compound & symmetry & system & method & remark & result \\
\hline
atomic carbon adsorbed as a layer on Ir(100) & - & in-plane cell area 1.19 nm² & rev-vdW-DF2 & the surface itself rearranges; a forced packing, past saturation & Φ(θ = 15.9 nm⁻²) 5.61 eV; q_Bader per adsorbate (average, 15.9 nm⁻²) -0.48 e \\
Pt2Al3 & P-3m1 & free-standing 0.8 nm thick (10-10) film, 7 atomic layers, both faces Al-terminated & PBEsol on rescaled r2SCAN geometries & this method missed its lab check on elements' work functions & work function 3.84 eV \\
initially bare Mo(211), after adsorbing 8.3 Br per nm² & - & 0.97 nm² cell & rev-vdW-DF2//r2SCAN+rVV10 & r2SCAN+rVV10 missed its lab check on level shifts; r2SCAN+rVV10's magnetism here may be an artefact & work function Φ 4.81 eV; Δφ vs. the unmodified surface 0.46 eV \\
Ta(110) + 9.8 Cl/nm² (adsorbed on the bare surface) & - & surface area of 0.92 nm² per cell & r2SCAN+rVV10 & this method missed its lab check on level shifts & work function Φ 4.00 eV; Δφ vs. the unmodified surface -0.94 eV \\
OsSi & Pm-3m, #221 & freestanding 1.87 nm thick membrane with (110) surface orientation, made, number of atomic layers N = 9 & RPBE on rescaled r2SCAN geometries & this method missed its lab check on elements' work functions & work function 4.91 eV \\
NbP & I4_1md, #109 & freestanding 1.09 nm thick membrane with (112) surface orientation, made, 10 atomic layers thick, inequivalent surfaces, Nb-terminated top covered by an ordered nitrogen overlayer at 3.4 atoms nm⁻² & r2SCAN meta-GGA & this method missed its lab check on elements' work functions; magnetic here, unlike the bulk, perhaps spuriously & electron work function W, mean of the top and bottom sides 4.48 eV \\
WC & P-6m2 & free-standing 0.71 nm thick (0001) film, 5 atomic layers, both faces W-terminated, with 6.8 Cl atoms/nm² adsorbed in an ordered layer on the top face & PBEsol on rescaled r2SCAN geometries & this method missed its lab check on elements' work functions & electron work function W, mean of the top and bottom sides 4.23 eV \\
Ru(10-10) + 2.2 F/nm² (adsorbed on the bare surface) & - & surface area of 0.92 nm² per cell & RPBE//r2SCAN+rVV10 & not fully relaxed; r2SCAN+rVV10 missed its lab check on level shifts; r2SCAN+rVV10's magnetism here may be an artefact & work function Φ 5.18 eV; Δφ vs. the unmodified surface 0.61 eV \\
Cu3Al & Pmmn, #59 & unsupported nanowire of diameter 0.77 nm with its axis along [010], made, 20-atom periodic unit of composition Al5Cu15, a shorter than b & RPBE on rescaled r2SCAN geometries & this method missed its lab check on elements' work functions & work function 4.24 eV \\
initially bare ZrN(100), after adsorbing 7.2 F per nm² & - & 0.84 nm² cell & rev-vdW-DF2//r2SCAN+rVV10 & - & work function Φ 6.39 eV; Δφ vs. the unmodified surface 3.66 eV \\
Pd(100) + 6.6 Cl/nm² (adsorbed on the bare surface) & - & surface area of 1.21 nm² per cell & RPBE//r2SCAN+rVV10 & its electronic state is in doubt; r2SCAN+rVV10 missed its lab check on level shifts; r2SCAN+rVV10's magnetism here may be an artefact & work function Φ 5.41 eV; Δφ vs. the unmodified surface 0.51 eV \\
an adlayer of atomic Cu on Al/Cu-terminated θ-CuAl2(101) & - & 1.41 nm² cell & rev-vdW-DF2 & the surface itself rearranges & Φ(θ = 6.4 nm⁻²) 4.50 eV; q_Bader per adsorbate (average, 6.4 nm⁻²) -1.16 e; Φ(θ = 23.4 nm⁻²) 5.06 eV; q_Bader per adsorbate (average, 23.4 nm⁻²) -0.51 e \\